DFT results

At the LAK on r2SCAN geometries level, an O atom (bonded to 4 In; 2.59 Å from the defect) at an O vacancy (charge +2; the missing O was bonded to 4 In; nearest metals In at 2.3 Å, In at 2.3 Å, In at 2.3 Å, In at 2.5 Å and In at 3.3 Å) in amorphous indium zinc oxide with an atomic In:Zn ratio of 1:1 (remark: such values missed their lab check; a learned potential made the glass; the structure isn't a minimum in HSE06; includes a lasting rearrangement of the glass) shows a NQCC C_Q for ¹⁷O of 3.87 MHz.
According to PBEsol on rescaled r2SCAN geometries, an interstitial carbon atom paired with a substitutional fluorine atom on the copper site in cubic Cu in No. 225 (108-site supercell, pair distance 3.44 Å, no shared host neighbors, C coordinated to 6 Cu) (remark: not checked against measurements) has an E<sub>bind</sub> (> 0 attractive, < 0 repulsive) of 0.209 eV.
According to GGA-PBEsol, monoclinic (P21/c) Hf0.5Zr0.5O2 with Y on 6.25% of the cation sites and compensating vacancies on 1.56% of the O sites (stress-free, one quasi-random Hf15Zr15Y2O63 cell) has a shortest lattice parameter of the pseudocubic cell of 5.146 Å, a middle pseudocubic lattice parameter of 5.199 Å and a longest pseudocubic lattice parameter of 5.308 Å.
At the rev-vdW-DF2 level, trisilylamine adsorbed on bare Ta(110) (coverage 0.81 per nm², reacted: split into Si3NH3 (on Ta) and 6 × H (on Ta), 6 Si-H bonds opened) (remark: the same calculation in r2SCAN+rVV10 missed its lab check) shows an energy of reactive adsorption from the gas phase, negative for exothermic adsorption of -8.74 eV.
At the r²SCAN level, a Si dangling bond (backed by three Si, a model of the Pb1 centre) near the interface of Si<sub>4</sub>O<sub>5</sub>N<sub>2</sub>/Si(001) interface (1.0 Å into the Si from interface 2, total charge 0, reaction: Si-H + H2O → Si-OH + H2) (remark: one path at one site in one model; the bonds that change differ from those named; the products have a lower arrangement; only H's modes are counted; not checked against measurements) shows a ZPE correction to the forward barrier (H) of -0.157 eV, a ΔZPE of the forward barrier for D of -0.111 eV, a zero-point shift of the backward barrier, protium of -0.049 eV, a change in reverse barrier height due to zero-point energy, D case of -0.035 eV, a change in reaction energy due to zero-point energy, for hydrogen of -0.108 eV and a ΔE<sub>ZPE</sub> (reaction, D) of -0.077 eV.
At the r2SCAN+rVV10//rev-vdW-DF2 level, the reaction IrH(CO)3* → IrH(CO)2* + CO* on Ir(111) (remark: the same calculation in rev-vdW-DF2 missed its lab check) shows an activation barrier relative to the adsorbed reactant of 0.03 eV.
According to HSE, a substitutional As impurity at the Mo site in molybdenite (MoS<sub>2</sub>) in No. 194 (Δμ<sub>i</sub> = 0 for all elements, relative to the elemental phases) (remark: a hybrid suits this metal reservoir poorly; not checked against measurements) has an energy of defect formation with the Fermi level at the gap centre of 5.43 eV, a most stable charge state with the Fermi level at midgap of -1 e, a formation energy in the 0 charge state with the Fermi level at the valence band maximum of 5.85 eV, a formation energy in the -1 charge state with the Fermi level at the valence band maximum of 6.16 eV and a formation energy in the -2 charge state with the Fermi level at the valence band maximum of 7.58 eV.
At the LAK on r2SCAN geometries level, an In atom (bonded to 5 O at 2.05 to 2.22 Å) in amorphous InGaZnO4 of low density (4.75 g/cm³) (defect-free, quenched sample 4) (remark: such values missed their lab check, which had only other elements; a learned potential made the glass; the sign means little, as η is near 1) shows a ¹¹⁵In quadrupolar coupling constant C_Q of 93 MHz.
At the scalar-relativistic LDA level, an isolated pair of neutral Y and W atoms (lowest electronic state found, head-on collision, by centre-of-mass energy) (remark: not checked against measurements; lacks spin-orbit coupling, which matters here) shows a closest-approach distance at 1 eV of 1.759 Å, a closest-approach distance at 3 eV of 1.702 Å, a closest-approach distance at 10 eV of 1.576 Å, a closest-approach distance at 30 eV of 1.400 Å and a closest-approach distance at 100 eV of 1.162 Å.
At the r2SCAN+rVV10 level, the reaction N-H* + SiMe3(NMe2) → N-SiMe3* + HNMe2 (first ligand exchange) on TiN(111), with a full layer of NH in the places of the next N (0.93 nm² cell) shows a transition-state Bader charge of the reacting H atom of 0.48 e and a transition-state Bader charge of the reacting Si atom of 2.91 e.
At the rev-vdW-DF2 with HSE06 band edges level, a substitutional As impurity at the Zr site in monoclinic O<sub>2</sub>Zr (Δμ<sub>i</sub> = 0 for all elements, relative to the elemental phases) (remark: not checked against measurements) shows an energy of defect formation with the Fermi level at the gap centre of 7.59 eV and a most stable charge state with the Fermi level at midgap of -1 e.
According to ωB97M-V/SMD//B3LYP-D4, the aqueous Si(GeH<sub>3</sub>)(OH)<sub>2</sub>-GeH<sub>3</sub> + H<sub>3</sub>PO<sub>4</sub> reaction (Si–Ge cleavage, SiGe cluster model) (3 extra explicit H2O, [etchant] = 1 M, associative pathway) (remark: this method missed its lab check) has an electronic energy of the pre-reaction complex with respect to the separated reactants of -49.3 kJ mol⁻¹, a relative electronic energy of TS1 (Si–O bond forming, separated reactants = 0) of -7.0 kJ mol⁻¹, an electronic energy of the first intermediate (adduct) relative to the separated reactants of -12.8 kJ mol⁻¹, a ΔE(TS2, Si–Ge cleavage) relative to separated reactants of 9.1 kJ mol⁻¹, an electronic energy of the second intermediate (bond cleaved, new group on the central atom) relative to the separated reactants of -2.4 kJ mol⁻¹ and an E<sub>elec</sub>(TS3, H transfer) − ΣE_elec(isolated reactants) of 0.5 kJ mol⁻¹.
According to BEEF-vdW on rescaled rev-vdW-DF2 geometries, one rhodium atom incorporated on the nickel sublattice of NiAl at 4.2 Å below the Al/Ni-terminated (110) face (remark: the same calculation in rev-vdW-DF2 missed its lab check on pure metals) has a substitution energy of Rh for Ni relative to solid Rh and ferromagnetic bulk Ni of -0.63 eV.
According to HSE, a defect pair of a substitutional Cl impurity at the O site and a vacant Al site in α-Al<sub>2</sub>O<sub>3</sub> (charge +1, spin 1/2, about C1 symmetry, nucleus: Al with 6 O at 1.80 to 1.98 Å, 1.92 Å from the atom with the most spin) (remark: the ground state is unsure) has a N↑ − N↓ in the atom's Voronoi cell of -0.004 electrons, a net s-electron spin within the atom's projector augmented-wave sphere of -0.002 electrons and a spin-up minus spin-down p occupation in the atom's PAW sphere of -0.003 electrons.
At the HSE level, a defect pair of a substitutional B impurity at the Si site and a substitutional P impurity at the Si site in β-N<sub>4</sub>Si<sub>3</sub> (most favourable atomic arrangement for each defect charge) (remark: not checked against measurements) shows an Ω<sub>rel</sub> at q = 0 of -10.4 Å³, a slope of the defect formation energy versus biaxial strain in the (001) plane (tensile positive) for charge state 0 of 256 meV/%, a dE_f/dε for uniaxial stress ∥ [100] (ε > 0 in tension, q = 0, min. over orientations) of 67 meV/% and a strain sensitivity of the defect formation energy under [100] uniaxial tensile stress, signed maximum over orientations (q = 0) of 84 meV/%.
According to r2SCAN-D4//ωB97X-D3(BJ), the gas-phase reaction Al(CH3)3 + cyclo[OSiH2OSiH2OSiH2] → Al(OSiH2OSiH2OSiH2CH3)(CH3)2 (second reactant: a molecular model of a siloxane ring of three Si; surface modeled: silica) (remark: not checked against measurements) has a ΔH‡(298 K) relative to separated reactants on the singlet surface of 15.2 kJ mol⁻¹.
According to ωB97M-V//ωB97X-D3(BJ), the dissociation of gas-phase GeI<sub>3</sub>⁺ into GeI<sub>2</sub>⁺ and I (remark: not checked against measurements) has a ΔE<sub>diss</sub>(0 K) of 2.28 eV.
At the scalar-relativistic r2SCAN level, a pair of neutral Fe and Te atoms in vacuum (lowest of the calculated electronic states) shows an energy difference ΔE between the second-lowest and lowest electronic configurations found at a separation of 1 Å of 0.11 eV, an energy difference ΔE between the second-lowest and lowest electronic configurations found at a separation of 1.1 Å of 0.84 eV, an energy difference ΔE between the second-lowest and lowest electronic configurations found at a separation of 1.2 Å of 0.87 eV, an energy difference ΔE between the second-lowest and lowest electronic configurations found at a separation of 1.3 Å of 0.76 eV, an energy difference ΔE between the second-lowest and lowest electronic configurations found at a separation of 1.4 Å of 0.18 eV and an energy difference ΔE between the second-lowest and lowest electronic configurations found at a separation of 1.5 Å of 0.02 eV.
According to LAK ΔSCF on r2SCAN geometries, an O atom (bonded to 3 Hf at 1.95 to 2.19 Å; 2.3 Å from the defect's centre; 3.9 Å into the amorphous HfO2 from the electrode's outer plane) at interstitial O (1.7 Å into the amorphous HfO2 from the electrode's outer plane) in a stack of TiN(001)/amorphous HfO<sub>2</sub>/TiN(001) (remark: atoms' shifts narrowly missed their lab check; one small model of the interface; the stack has a lower, rebuilt form; includes a wider rearrangement of the stack; atoms move off their sites; the shift's zero is unsure by a few tenths of an eV) has a ΔE<sub>B</sub>(O 1s) relative to the mean E<sub>B</sub> 3 to 5.5 Å from the metal in amorphous HfO<sub>2</sub> without the defect of -0.69 eV.
At the HISS level, a defect pair of F in an interstitial position and H in an interstitial position in α-quartz O<sub>2</sub>Si (total magnetic moment 1 μB for q = -1 and 0 μB for q = -2) (remark: one charge is never the lowest (negative U); the pair isn't bound at some charges) shows a configuration-coordinate difference ΔQ between the q = -1 and q = -2 equilibrium geometries of 4.27 amu^½ Å and a max. atomic displacement, -1/-2 of 0.45 Å.
According to r2SCAN+rVV10, the reaction H2 → H* + H* (dissociative adsorption) on pristine Rh(111) surface (surface cell area 0.99 nm²) (remark: r2SCAN+rVV10's magnetism here may be an artefact) has a change in activation energy on including ZPE, with the adsorbed state as the initial state of -0.05 eV, a ZPE correction to the transition state energy, referenced to the separated reactants of 0.02 eV, a ZPE(adsorbed state before reaction) − ZPE(separated reactants) of 0.07 eV and a ΔZPE of reaction (separated reactants → product) of 0.05 eV.
According to HSE, interstitial O in amorphous Ga-Zn oxide (Ga:Zn = 2:1) (at a site where it rests at charge 0 as a peroxide ion, with O bonded to Ga at 1.85 Å, Ga at 1.97 Å, and O bonded to Zn at 2.03 Å, Ga at 2.13 Å) (remark: a learned potential made the glass; not checked against measurements, and a related check on crystals missed; a single hole may be bound too weakly; one site in one model) has a correlation energy U including structural relaxation of -1.82 eV.
According to LDA, Ca-substituted perovskite BaTiO<sub>3</sub> (1 Ca on Ba sites per 8 formula units) (stress-free, space group Cm, pseudocubic axes a ≤ b ≤ c) (remark: the same calculation in r2SCAN+rVV10 missed its lab check; functionals give different space groups; the cell is polar, so this may be a frozen ferroelectric's response) has a soft-mode frequency along the a axis of 64 cm⁻¹, a frequency of the soft mode polarized along b of 64 cm⁻¹, a soft phonon frequency for polarization along c of 70 cm⁻¹, an a-axis soft-mode contribution normalized to the a-axis ionic dielectric constant of 0.47, a Δε<sub>soft</sub>/ε<sub>ion</sub> along b of 0.47 and a soft-mode fraction of the ionic dielectric constant along c of 0.23.
At the HSE06-D3(BJ) on r2SCAN+rVV10 geometries level, one Cl atom on free-standing pristine hexagonal bilayer SiO2 (remark: r2SCAN+rVV10 missed the one such barrier measured; partly strain, at r2SCAN+rVV10's lattice constant) shows a relative energy ΔE at the permeation TS (vs. free atom) of 0.63 eV and an energy relative to ½ Cl2 (at the transition state for passing through) of 1.95 eV.